Simulation summary

## Sc₂SnC in P6₃/mmc, no. 194
r²SCAN results
centroid of the occupied C 2p PDOS (EF = 0): -2.19 eV

## Sc4RuPd2In in R-3m
r²SCAN results
plasma energy ħω_p: 4.67 eV
√⟨v_F²⟩: 5.20 ×10⁵ m/s
ρλ: 12.3 ×10⁻¹⁶ Ω m²
plasma frequency along the direction where it is lowest: 4.54 eV
maximum Drude plasma frequency: 4.73 eV
resistivity–mean free path product along the best axis: 12.0 ×10⁻¹⁶ Ω m²

## RbOH (rubidium hydroxide) in P2₁/m, no. 11
r²SCAN results
r2SCAN gap without SOC: 3.91 eV

## NaAcTc₂O₈ in I-4, no. 82
r²SCAN results
unsigned on-site spin magnetic moment (Tc, w/ SOC): 0.41 μ_B